Simulation summary

Q: What does r2SCAN meta-GGA give for PtNi₂Cu [#187]?
A: The density of states within about 0.2 eV of the Fermi level is 0.878 states/eV per atom, the mean Fermi velocity is 3.385 10⁵ m/s, the spin polarisation near the Fermi level is -61.91 % and the largest spin moment on one atom is 0.850 μB.

Q: What does DFT (PBE) give for CuInSTe [#24] (+3.6% shear strain between [100] and [010])?
A: The energy relative to the unstrained cell is 3.316 meV/atom and the shear stress is 1.129 GPa.

Task: estimate the DFT (PBE) result for TiC [#225] (on the lattice of VC).
Answer: bulk modulus 403 GPa
As measured, unstrained TiC (rock-salt, Fm-3m) has a bulk modulus of 242.2 GPa.

Q: What does DFT (PBEsol) give for MoSiC₂ [#160] (remark: without LO-TO splitting)?
A: The highest zone-center phonon is 778 cm⁻¹.

Task: estimate the DFT (PBEsol) result for AuAsP₂O₇ [#5].
Answer: hole mass (harmonic mean over directions) 2.045 m_e

Q: What does DFT (PBE) give for NaLaHf₂O₆ [#121] (remark: doubtful)?
A: The electron effective mass is 1.03 electron masses.

Q: What does PBE+D3(BJ) give for HfPtSe4 [P2/m]?
A: The bulk modulus is 39 GPa.

Task: estimate the HSE06@PBE result for Sn₂PtS₅Se [#8] (+3% biaxial strain in the (100) plane, other dimensions held).
Answer: calculated band gap 1.52 eV

Q: What does MACE-MPA-0 (machine-learned potential) give for Lu₄Sb₂O [#139] (remark: doubtful: it relaxed to a cell whose proportions differ from the given one's by over 8%)?
A: The volume is 22.5 Å³ per atom.

Task: estimate the revPBE result for Si₂CGe [#160] (+0.75% uniaxial strain along [11-20]).
Answer: calculated band gap 0.00 eV

Q: What does r2SCAN meta-GGA give for Al₄NPAs₂ [#8] (-3% biaxial strain in the (001) plane)?
A: The longest distance from P to its first shell of neighbours is 2.358 Å and the strain normal to the (001) plane is 2.407 %.

Task: estimate the PBE0 result for Hf₂SnSiO₈ [#119] (+1% biaxial strain in the (001) plane).
Answer: calculated smallest direct gap 6.181 eV